Computed values

- Zn5Ni4La2 (012) in Fmmm, spin-unpolarized: r2SCAN meta-GGA (remark: perhaps lowered by a distortion) surface energy 1.17 J/m2
- Zr2Co2In in P4/mbm, (110) surface: r2SCAN meta-GGA surface energy 1.87 J/m2
- Li2AgF5 in C2/c, (11-2) surface: r2SCAN meta-GGA surface energy 0.30 J/m2
- SbSe2 (311) in C2/m: r²SCAN+rVV10 surface energy 0.35 J/m2